DFT results

Formula	System	Theory	Remark	Result
reaction between NH2OH and In(OH)2(OIn(OH)2(H2O))(H2O) in water yielding In(OH)2(ONH2)(H2O) and In(OH)3(H2O)	undissociated species, c = 1 mol/L, pure H2O as implicit solvent only	LC-ωPBE-D3(BJ)/SMD//B3LYP-D4	checked against only a few measurements	reaction Gibbs energy Δ_rG at 25 °C 17.6 kJ/mol
reaction H2SO4 + Mo(O)2(OH)(OMo(O)2(OH)) → S(O)2(OH)(OMo(O)2(OH)) + Mo(O)2(OH)2 in water	undissociated species, c = 1 mol/L, pure H2O as implicit solvent only	ωB97M-V/C-PCM//B3LYP-D4	checked against only a few measurements	reaction Gibbs energy Δ_rG at 25 °C 20.1 kJ/mol
formation of SiH3(OH) and GeF(OH)3 from H2O and GeF(OH)2(OSiH3) in aqueous solution	undissociated species, c = 1 mol/L, pure H2O as implicit solvent only	ωB97M-V/SMD//B3LYP-D4	checked against only a few measurements	reaction Gibbs energy Δ_rG at 25 °C -3.4 kJ/mol; ΔE_rxn (electronic) 10.1 kJ/mol
formation of H2O and GaCl2(OSbH2)(H2O) from H2O2 and GaCl2(SbH2)(H2O) in aqueous solution	undissociated species, c = 1 mol/L, pure H2O as implicit solvent only	PBE0-D3(BJ)/SMD//B3LYP-D4	checked against only a few measurements	reaction Gibbs energy Δ_rG at 25 °C -324.7 kJ/mol
the aqueous reaction H2O + Si(OH)2(NHSiH3)(CH2SiH3) → SiH3(NH2) + Si(OH)3(CH2SiH3)	undissociated molecules at 1 mol/L in pure water, no explicit solvent	ωB97M-V/SMD//B3LYP-D4	checked against only a few measurements	reaction Gibbs energy Δ_rG at 25 °C -37.4 kJ/mol; ΔE_rxn (electronic) -22.0 kJ/mol
the aqueous reaction H2O + SiH(OH)(PH2)(SiH3) → Si(OH)2(PH2)(SiH3) + H2	undissociated molecules at 1 mol/L in pure water, no explicit solvent	r2SCAN-D4/SMD//B3LYP-D4	checked against only a few measurements	reaction Gibbs energy Δ_rG at 25 °C -83.9 kJ/mol
aqueous-phase reaction between HF and Si(OH)3(OAl(OH)2(H2O)) producing Si(OH)4 and AlF(OH)2(H2O)	undissociated species, c = 1 mol/L, pure H2O as implicit solvent only	r2SCAN-D4/SMD//B3LYP-D4	checked against only a few measurements; the continuum hydrates HF too weakly	reaction Gibbs energy Δ_rG at 25 °C -40.5 kJ/mol
reaction Si(CH3)3(OSi(OH)3) + NH3 → Si(CH3)3(NH2) + Si(OH)4 in aqueous solution	undissociated species, c = 1 mol/L, pure H2O as implicit solvent only	ωB97M-V/SMD//B3LYP-D4	checked against only a few measurements	reaction Gibbs energy Δ_rG at 25 °C 57.7 kJ/mol; ΔE_rxn (electronic) 66.4 kJ/mol